First-principles data

DFT-r2SCAN gives Al5PBi2Sb2 in R3m (biaxial ε_∥ = +1.6%, (0001) plane) a lowest optical phonon at the zone centre (negative if imaginary) of 31.26 cm⁻¹.
DFT-PBEsol gives LiCsGeF6 in P312 (biaxial ε_∥ = -3%, (0001) plane) an energy relative to the unstrained cell of 5.125 meV/atom and a mean in-plane stress, positive in tension of -1.715 GPa.
DFT-PBEsol predicts that Al2ZnCu3 in P4/mmm has a volume of 12.7 Å³/atom.
LC-ωPBE predicts that PbAu2BaTe4 in I222 (remark: doubtful: the cell isn't fully relaxed) has a volume of 34.7 Å³/atom.